Computed values

Crystal; Symmetry; Case; Functional; Remark; Result
PtAl2; Fm-3m; F trapped at a vacancy of Al; PBEsol on rescaled r²SCAN geometries; "not checked against measurements; a lower, broken-up form of the interstitial isn't counted"; "base-10 logarithm of the number of vacancies per host atom needed to bind half of the fluorine atoms at 100 °C -16.1; base-10 logarithm of the number of vacancies per host atom needed to bind half of the fluorine atoms at 400 °C -9.1; base-10 logarithm of the number of vacancies per host atom needed to bind half of the fluorine atoms at 800 °C -5.8"
gaseous Mo(CO); -; name: carbonylmolybdenum; B2GP-PLYP-D3(BJ)//ωB97X-D3(BJ); -; vertical ionisation energy (VIE) 6.63 eV
Al(CH3CH(CH2)CH3)F* → AlF* + CH3CH(CH2)CH3* on the Al-terminated Al3Ti(110) surface; -; -; rev-vdW-DF2; -; "aluminum-carbon distance in the activated complex (bond being broken) 2.56 angstrom; absolute value of the transition-state imaginary frequency, frozen slab 23 cm⁻¹; net adsorbate charge at the transition state from Bader analysis -0.82 e; zero-point energy correction to the forward activation energy -0.01 eV"
bare ruthenium(0001); -; "reaction HfCpCl3 → C5H4Cl3Hf* + H* (by C-H scission; HfCpCl3 = trichloro(cyclopentadienyl)hafnium) at a full inhibitor layer of acetic acid (bound by AcOH → C2H3O2* + ½ H2; 7.6 per nm²), 1.57 nm² supercell, gas pressure 10 Pa"; transition-state theory on rev-vdW-DF2//r²SCAN+rVV10; "not checked against measurements; a surface atom is drawn up, over an unknown barrier; from a constrained structure, not a true saddle; the inhibitors move aside, over an unknown barrier; with estimated vibrations"; log10(k/s⁻¹) from the adsorbed state at 250 °C -50.3
Si; Fd-3m; cleavage through a sheet of Zn on Si sites in the (111) plane, 1.95 Zn per nm² or 1 per 4 primitive cells of the plane, neutral cell, cut between atomic planes 2.36 Å apart, with Zn on the relaxed surface after cleaving; r²SCAN; -; "net Bader charge of zinc 0.21 e; d_min(Zn-Si) 2.332 angstrom; height of zinc relative to the outermost substrate atom -0.71 angstrom"
clean (111) surface of platinum; -; "Ru atom (in C8H10O2Ru; bonded to 6 C, and to Pt of the surface) of the adsorbed product of the step Ru(dmbd)(CO)3 → Ru(dmbd)(CO)2* + CO* (dmbd = 2,3-dimethylbutadiene), coverage 0.94 × 10¹⁴ cm⁻²"; r²SCAN on r²SCAN+rVV10 geometries; "the program warned about the relaxation's electronic state; the product may have lower forms"; "ground-state Bader charge of Ru 0.67 e; Bader atomic charge q(Ru) in the core-hole final state, hole charge counted 0.28 e; increase in the adsorbate's Bader electron population with the core hole (an overestimate of the charge transfer) 1.03"
bulk solid InF3; R-3c; etch reaction InF3(s) + pyridine(g) → InF3(py)(g) (py = pyridine); rev-vdW-DF2//r²SCAN+rVV10; only r2SCAN+rVV10 has a lab check's verdict; ΔE_overall per atom removed 1.41 eV
corundum (alumina); -; Cu in an interstitial position (Cu_i), minimum-energy configuration at every charge state; HSE; not checked against measurements; "ΔE_form at ε_vol = -1.5% (hydrostatic), q = +1, EF at VBM 265 meV; ΔE_form at ε_vol = +1.5% (hydrostatic), q = +1, EF at VBM -255 meV; change in defect formation energy at -2% biaxial strain in the (001) plane for charge state +1, with the Fermi level at the VBM 407 meV; change in defect formation energy at +2% biaxial strain in the (001) plane for charge state +1, with the Fermi level at the VBM -167 meV; change in defect formation energy at -1% strain under uniaxial stress along [100] for charge state +1, most favorable orientation, Fermi level at the VBM 71 meV; change in defect formation energy at +1% strain under uniaxial stress along [100] for charge state +1, most favorable orientation, Fermi level at the VBM -30 meV"